DFT results

| Crystal | Symmetry | System | Method | Result |
|---|---|---|---|---|
| CuAl2 | I4/mcm | Nb on Al's site | r2SCAN | Nb site moment, m(Nb) 0 Bohr magnetons; defect relaxation volume 2.0 Å³; shortest niobium-aluminum distance 2.63 Å; shortest niobium-copper distance 2.80 Å |
| Ta2AlC | P63/mmc, #194 | niobium interstitial migration | r2SCAN | magnetic moment of Nb in the lowest-energy state 0 Bohr magnetons; ΔV_rel (ground state) 17.2 Å³; shortest Nb-Al distance in the lowest-energy state 2.81 Å; shortest Nb-Ta distance in the lowest-energy state 2.90 Å |
| RhAl | Pm-3m, #221 | niobium diffusion by exchange with a vacancy, substitutional on the Rh site, paired with V_Rh | optB86b-vdW on r2SCAN geometries | magnetic moment of Nb in the lowest-energy state 0 Bohr magnetons |